Calculated properties

formula; space group; case; functional; calculated band gap Eg [eV]; experiment
CHfN3Ta3; Pm-3m, cubic; -; HSEsol; 0.00; -
monoclinic gallia; -; +1.2% biaxial strain in the (100) plane; optB86b-vdW; 2.29; unstrained Ga2O3 (monoclinic, C2/m): band gap 4.9 eV
Ba2Li2S5Zr; C2/m, monoclinic; -; DD-r2SCANH; 2.45; -
Ba2H7Tc; Cm, monoclinic; +4.5% shear strain between [001] and [010]; r2SCAN meta-GGA; 1.80; -
BeZn3Te4; R3m; -; HSE06 hybrid DFT; 2.55; -
Al2Pt5Y; I4/mmm, tetragonal; -; optB88-vdW; 0.00; -
Ge2STe; R-3m, rhombohedral; -; HSE06 hybrid DFT; 0.40; -
CaPbSr2Te4; P2/m, monoclinic; +1.5% uniaxial strain along [001]; r2SCAN meta-GGA; 2.48; -
AuV; P4/nmm, tetragonal; at 16 GPa; rSCAN; 0.00; -
Ba2Ga2NbO10Ta; P-1, triclinic; -; DD-r2SCANH+SOC; 5.66; -
La2Ni2Ga; Immm; -; HISS; 0.00; -
TaNSe; R-3m; on the lattice of TaNS; DFT-LDA; 0.00; -
hexagonal lanthanum(III) oxide; P-3m1, trigonal; +2.4% shear strain between [0001] and [11-20]; GW (G0W0@r2SCAN); 5.64; unstrained La2O3 (hexagonal, P-3m1): band gap 5.8 eV
As2Rh2Sr; I4/mmm, tetragonal; +1.2% uniaxial strain along [001]; MS2; 0.00; -
InMgRbSr; F-43m, cubic; on the lattice of BaSrMgIn; HSE06 hybrid DFT; 0.00; -
Au2Mo3Ta; Amm2, orthorhombic; -; HSE06 hybrid DFT; 0.00; -